First-principles data

## amorphous Al₂O₃ surface at a coverage of 7.2 OH per nm², Cl atom (in a molecule with no bond to the surface; bonded to Si; accepting an H bond from O) of intact adsorbed SiMe3Cl, surface coverage 0.90 nm⁻²
HSE06 ΔSCF on r²SCAN+rVV10 geometries results
remark: not checked against measurements; one small patch, and a learned potential made the glass; the surface is metastable, as it has a lower form; at best metastable, as a reacted form is lower
ΔEB(Cl 2p3/2) vs. Si-bound Cl in SiMe3Cl(g): -0.59 eV

## amorphous SiO2 with 4.1 OH per nm², Cl atom (in C3H7ClSi; bonded to Si; accepting an H bond from O) of the adsorbed product of the step O-H* + O-Si(nPr)Cl2* → (O)2Si(nPr)Cl* + HCl (earlier: Si(nPr)Cl3 binds at O-H and loses Cl as HCl), coverage 0.69 per nm²
PBEsol ΔSCF on r²SCAN+rVV10 geometries results
remark: not checked against measurements; one small patch, and a learned potential made the glass; the surface is metastable, as it has a lower form; the product may have lower forms
core-level Cl 2p3/2 binding-energy shift (relative to Cl bonded to Si in gaseous Si(nPr)Cl3): -0.16 eV

## hydroxylated monoclinic HfO₂ (-111) facet with 2.3 terminal OH and 2.3 μ-OH groups per nm², Cl atom (bonded to Ta, and to Hf of the surface; Cl-Ta 2.48 Å, Cl-surface Hf 2.62 Å) of intact adsorbed TaCl5, surface coverage 0.76 nm⁻²
PBEsol ΔSCF on r²SCAN+rVV10 geometries results
remark: not checked against measurements; a bond of the surface opens
Cl 2p3/2 core-electron binding energy shift (ΔCEBE) from Cl attached to Ta by a bond of 2.27 Å in gaseous TaCl₅: -2.01 eV

## Ru(0001), with a quarter layer of O in hcp hollows (2×2), Cl atom (bonded to Ti, and to 3 Ru of the surface) of intact adsorbed TiCl4, coverage 0.99 per nm²
PBEsol ΔSCF on r²SCAN+rVV10 geometries results
remark: not checked against measurements; partly dissociated, with a bond stretched by over 18%; at best metastable, as a reacted form is lower; a bond of the surface opens
Cl 2p3/2 BE shift (after adding the work function of the surface without adsorbates, reference: Cl attached to Ti in TiCl₄ vapor): -1.76 eV

## Ir(111) with a quarter monolayer of O adsorbed at fcc hollows in a (2×2) pattern, Cl atom (bonded to Ir of the surface; accepting an H bond from O) of reacted SiHCl3 (split into Cl2Si (on Ir and O), H (on O) and Cl (on Ir)), surface coverage 0.98 nm⁻²
r²SCAN ΔSCF on r²SCAN+rVV10 geometries results
remark: not checked against measurements; other products may be lower
Cl 2p3/2 BE shift (after adding the work function of the surface without adsorbates, reference: Cl attached to Si in SiHCl₃ vapor): -3.60 eV
initial-state term of ΔEB(Cl 2p3/2) relative to Cl attached to Si in SiHCl₃ gas, after adding the work function Φ of the adsorbate-free surface: -0.39 eV
final-state relaxation contribution to the Cl 2p3/2 chemical shift from chlorine bonded to silicon in the free SiHCl₃ molecule, vacuum-referenced by adding the adsorbate-free surface's work function: -3.21 eV

## clean Si(100)-p(2×2) surface with asymmetric dimers, Cl atom (bonded to Si of the surface) of reacted SiHCl3 (split into Cl2HSi (on Si) and Cl (on Si)), surface coverage 0.85 nm⁻²
r²SCAN ΔSCF on r²SCAN+rVV10 geometries results
remark: not checked against measurements; other products may be lower
ΔBE(Cl 2p3/2) vs. Cl bonded to Si in SiHCl₃(g): -2.54 eV
Cl 2p3/2 initial-state shift vs. Si-bound Cl in SiHCl₃(g): -0.34 eV
final-state contribution to the Cl 2p3/2 core-level shift relative to Cl bonded to Si in gas-phase SiHCl₃: -2.20 eV